With the study of a defect (r2SCAN, against HSE06's band edges), we obtain for a vacant O site (Va(O)) in cubic MgO (magnesium monoxide) [Fm-3m, cubic] a mid-gap formation energy of an O vacancy at the oxygen-poor limit of 0.78 eV.
Calculations on Sc3Ru2Zn [P4/mmm] with revTPSS yield a volume of 16.8 Å³ per atom.
Calculations on a (116)-oriented surface of tetragonal CePt2In6Pb [I4/mmm, tetragonal] with RPBE yield a work function of 3.84 eV.
Calculations on Sr2PaF11 [Ibam] with HSE06, on the structure from r2SCAN yield an electronic permittivity in HSE06 of 2.09.